| Compound | Symmetry | System | Method | Remark | Result |
|---|---|---|---|---|---|
| Cl-covered Mo(110) (5.4 Cl atoms per nm² on the terrace) | - | etch step *MoO2 + *Cl → MoO2Cl(g) (the Mo is an adatom, and takes Cl from the terrace), in-plane supercell area: 1.12 nm2 | r2SCAN+rVV10 | not checked against measurements; the initial surface has a lower form; the open-shell product is less sure | reaction energy with the separated products as the final state 5.05 eV |
| Al(CH3CH(CH2)CH3)(Me-amd) adsorbed on Al/Co-terminated CoAl(110) | - | Me-amd: N,N'-dimethylacetamidinate | RPBE//rev-vdW-DF2 | the same calculation in rev-vdW-DF2 missed its lab check | E_f (vs. Al(s), CH4(g), NH3(g), H2(g)) 7.02 eV |
| homogeneous gas reaction in which WF6 and AlH3 swap ligands to yield WHF5 and AlH2F | - | - | ωB97X-D3(BJ) | - | W-H bond length in the first product (bond formed by the reaction) 1.71 Å; W-H Mayer BO (bond formed, product 1) 0.95; q_Hirshfeld(W) in product 1 0.91 e; interatomic distance R(Al-F) of the newly created bond in the second product 1.66 Å; MBO of the newly formed Al–F bond in product 2 1.08; net charge on Al in the second product from Hirshfeld population analysis 0.61 e |
| polar o-phase (Pca21) ZrO2 (001) film with 2 layers of metal ions and vacuum on both sides | - | 2 adsorbed H2O per face in a 27 Å² cell, negative face given 1 H⁺ taken from the positive face, polar direction c | r2SCAN+rVV10 | not checked against measurements | average Bader charge per cation in cation layer 1 from the P+ surface 2.69 e; average Bader charge per cation in cation layer 2 from the P+ surface 2.69 e |
| short-circuited TiB2(0001)/AlN(0001)/TiB2(0001) capacitor with a wurtzite film and B-terminated electrodes | - | single-domain film of 8 cation layers, abrupt interfaces, AlB2-type TiB2 coherently strained to the film | r2SCAN+rVV10 | the same calculation in HSE06 missed its lab check | electron injection barrier at the electrode from which the polarization points away 2.04 eV; conduction-band offset from the electrode Fermi level (P toward the interface) 3.27 eV; p-type Schottky barrier with polarisation pointing away from the interface 2.92 eV; hole barrier Φ_h at the interface with positive bound polarization charge 1.69 eV |
| threefold-coordinated Si atom bonded to two Ge and one Si close to the interface between a HfO2/SiO2 bilayer and Si0.75Ge0.25(001) epitaxially strained to Si | - | 0.6 Å into the Si0.75Ge0.25 from interface 4, the lower (001) face of Si0.75Ge0.25 against SiO2, total charge 0, reaction: Si-F + H2O → Si-OH + HF | RPBE + transition-state theory with a kT/h prefactor | one path at one site in one model; not checked against measurements | base-10 logarithm of the zero-point-corrected forward rate in s⁻¹ at 125 °C -4.4; base-10 logarithm of the zero-point-corrected forward rate in s⁻¹ at 400 °C 2.9; decadic logarithm of the ZPVE-corrected rate constant of the reverse reaction in s⁻¹ at 125 °C -2.0; decadic logarithm of the ZPVE-corrected rate constant of the reverse reaction in s⁻¹ at 400 °C 4.3 |
| rock salt GaN with Li on 8.33% of the cation sites and Nb on 8.33% of the cation sites | - | stress-free, one quasi-random Ga40Li4Nb4N48 cell | r2SCAN | the same calculation in HSE06 missed its lab check | theoretical electronic band gap (counting any defect levels) 1.9 eV |
| gaseous NbOCl3 | - | partial pressure 10 Pa in 100 Pa of N2 | unimolecular rate theory on ωB97M-V//PBE0-D3(BJ) | this method missed its lab check on main-group rates | log10(k_max / s⁻¹) for total one-step unimolecular decomposition at 100 °C, with k_max an upper bound -42.6; log10(k_max / s⁻¹) for total one-step unimolecular decomposition at 200 °C, with k_max an upper bound -30.3; log10(k_max / s⁻¹) for total one-step unimolecular decomposition at 300 °C, with k_max an upper bound -22.4; log10(k_max / s⁻¹) for total one-step unimolecular decomposition at 400 °C, with k_max an upper bound -17.0 |
| hexagonal MoP | P-6m2, No. 187 | freestanding 1.12-nm-thick (10-10)-oriented thin film, [0001] transport at 300 K, asymmetrically terminated film of 8 atomic planes, P-terminated top side decorated with ordered N adatoms at an areal density of 9.7 nm⁻², using atomic-sphere projection weights | r2SCAN | the adsorbed layer is unstable against desorbing as molecules | proportion of the total ballistic conductance G_bal in the nitrogen adlayer 7.5 %; ballistic conductance projected onto layer 1 from the top (P), normalised to the total 7.9 %; ballistic conductance projected onto layer 2 from the top (Mo), normalised to the total 22.8 %; ballistic conductance projected onto layer 3 from the top (P), normalised to the total 1.3 %; ballistic conductance projected onto layer 4 from the top (Mo), normalised to the total 19.1 %; ballistic conductance projected onto layer 5 from the top (P), normalised to the total 1.1 % |
| the aqueous equilibrium [SnF(OH)5]²⁻ + HF ⇌ [SnF2(OH)4]²⁻ + H2O | - | - | LC-ωPBE-D3(BJ)/SMD//B3LYP-D4 with no outer waters | not checked against measurements, and ωB97M-V/SMD's mean absolute error on binding constants is 8.1 log units | log10(K_eq) at T = 25 °C 11.0 |
| amorphous In-Ga-Zn-O (In:Ga:Zn = 5:1:6) | - | O atom (neighbours Zn at 1.97 Å (which has 4 O), Zn at 1.97 Å (4 O), In at 2.08 Å (5 O), Zn at 2.19 Å (5 O)), undefected host, quenched structure no. 2, broadening width 1 eV, energies corrected to reproduce the experimental peak in ZnO | r2SCAN with half a core hole | not checked against measurements; a learned potential made the glass | maximum cross-section σ_max of the 1st of 5 O K-edge absorption peaks 0.78 Mb; O K-edge absorption cross section at the 2nd of 5 peaks 0.78 Mb; peak absorption cross section σ_peak at the oxygen K edge (3rd peak out of 5) 1.08 Mb; σ_abs at the 4th of 5 O K-edge maxima 0.64 Mb; σ_abs at the 5th of 5 O K-edge maxima 0.43 Mb |
| cubic rocksalt (B1) AlN with magnesium and hafnium substituting 4.17% and 4.17% of the cations, respectively | - | fully relaxed, single Al44Mg2Hf2N48 SQS | LDA | the same calculation in HSE06 missed its lab check | theoretical electronic band gap (counting any defect levels) 2.9 eV |
| rhombohedral ZnInGaO4 | R3m, No. 160 | Li substituting for Zn (Li_Zn), ordered model, q = -1, n_def = 1×10²⁰ cm⁻³, without phonon-carrier scattering | PBEsol (partly with r2SCAN force constants) + T-matrix and Boltzmann transport | the same calculation in r2SCAN missed its lab check on dopants that give free carriers; the real, disordered material conducts heat much less well | mean inverse phonon lifetime at 0.5 THz from the defect mass difference alone 0.0044 ns⁻¹; mean inverse phonon lifetime at 1 THz from the defect mass difference alone 0.069 ns⁻¹; mean inverse phonon lifetime at 1.5 THz from the defect mass difference alone 0.33 ns⁻¹; mean inverse phonon lifetime at 2 THz from the defect mass difference alone 1.2 ns⁻¹; mean inverse phonon lifetime at 3 THz from the defect mass difference alone 13 ns⁻¹; mean inverse phonon lifetime at 4 THz from the defect mass difference alone 26 ns⁻¹ |
| gas-phase reaction Al(C2H5)2Cl → Al(C2H5)(CH2)Cl + CH3 | - | - | a collision-limit estimate on PBE0-D3(BJ) with Lindemann falloff | not checked against measurements | log10 of the upper-bound first-order rate constant (s⁻¹) at 300 °C under 100 Pa of N2 -11.8 |
| Si(100)-2×1 with the dangling bond of every dimer atom saturated by one H | - | etch step (*O)(*Si)(*SiH)SiH + HCl(g) → (*O)(*SiH)SiHCl + *SiH (HCl breaking the Si-Si back bond; O inserted in one of its back bonds), lateral cell size: 1.18 nm² | HSE06-D3(BJ)//r2SCAN+rVV10 | r2SCAN+rVV10 missed its lab check on barriers | E_a (from the adsorbed state) 1.61 eV; transition-state energy relative to the separated reactants 1.40 eV; reverse barrier 2.24 eV; largest energy rise from any state to a later one on the reaction profile (overall barrier) 1.61 eV |
| wurtzite AlN with Fe on 4.17% of the cation sites | - | stress-free, one quasi-random Al46Fe2N48 cell, single domain | r2SCAN | the same calculation in r2SCAN+rVV10 missed its lab check | piezoelectric charge coefficient (d33) 5.0 pm/V; piezoelectric charge coefficient (d31) -2.0 pm/V; piezoelectric charge coefficient (d15) -2.4 pm/V; thin-film piezoelectric coefficient d33,f along c, substrate-clamped 3.79 pm/V |
| gas-phase reaction CH3CH2OH + Si(OCH3)(OSiH3)3 → Si(OH)(OSiH3)3 + CH3CH2OCH3 | - | second reactant: a molecular model of a methoxy group; surface modeled: silica | CCSD(T)//ωB97X-D3(BJ) | not checked against measurements | enthalpy change from reactants to products at 298 K -17.7 kJ/mol |
| 3C-SiC | - | Sn substituting for Si (Sn_Si) | DD-RSH-CAM | - | only stable charge state 0.00 e |
| adsorbate-free Pt(111) | - | one impact of a neutral 6.8 eV Xe atom, θ_i = 30° from the normal, impact parameters b_1 = 0.97 Å and b_2 = 1.60 Å (both top-layer Pt), T_s = 0 K, depth = 0 at the topmost host atom, negative above | r2SCAN molecular dynamics | one trajectory, not a mean | instantaneous separation r between the projectile and its nearest neighbour at 1.3 fs 4.45 Å; instantaneous separation r between the projectile and its nearest neighbour at 24 fs 3.77 Å; instantaneous separation r between the projectile and its nearest neighbour at 44.4 fs 3.14 Å; instantaneous separation r between the projectile and its nearest neighbour at 65.1 fs 2.54 Å; instantaneous separation r between the projectile and its nearest neighbour at 88.9 fs 2.09 Å; instantaneous separation r between the projectile and its nearest neighbour at 94 fs 2.10 Å |
| tetragonal P42/nmc phase of Hf0.5Zr0.5O2 with La (6.25% of cation sites) and Ge (3.12% of cation sites), charge-balanced by vacancies on 1.56% of the O sublattice | - | fully relaxed, single Zr15Hf14La2GeO63 SQS | HSE06 | not checked against measurements | theoretical electronic band gap (counting any defect levels) 5.8 eV |
| gaseous AlMe2(OiPr) | - | name: isopropoxodimethylaluminium (DMAI) | ωB97M-V//ωB97X-D3(BJ) | - | C(2p) character of the hole left by vertical ionisation 55 %; O(2p) character of the hole left by vertical ionisation 27 %; H(1s) character of the hole left by vertical ionisation 8 %; rms radius of the hole orbital for vertical ionization 2.1 Å |
| neutral N atom interacting with a neutral Au atom in vacuum | - | most stable electronic state found, E = 0 for the dissociated atoms | scalar-relativistic LDA | not checked against measurements | interaction energy at a separation of 0.5 Å 852.6 eV; interaction energy at a separation of 0.6 Å 468.0 eV; interaction energy at a separation of 0.7 Å 261.4 eV; interaction energy at a separation of 0.8 Å 149.3 eV; interaction energy at a separation of 0.9 Å 86.75 eV; interaction energy at a separation of 1 Å 50.31 eV |
| extra O atom at an interstitial site in a stack of monoclinic ZrO2(010) between TiN(001) electrodes | - | 2.1 Å from the outermost atomic plane of the electrode at interface 2, 9.2×10¹³ cm⁻² | PBEsol | one site in one model; the defect moves or rebonds away from this site; includes a wider rearrangement of the stack; the oxide holds a little charge at the Fermi level; only its sign was checked against measurements | change in the barrier to electrons at the gate electrode (positive when the effective work function goes up) 0.11 eV |
| bare (10-10) surface of AlN | - | etch step CHF3(g) → CF2 (near the surface, with no covalent bond to it) + F (on 1 Al) + H (on 1 N) (CHF3 breaking its C-F bond), lateral cell size: 0.93 nm² | HSE06-D3(BJ)//r2SCAN+rVV10 | not checked against measurements | E_a (from the adsorbed state) 0.48 eV; transition-state energy relative to the separated reactants -0.21 eV; reverse barrier 0.97 eV |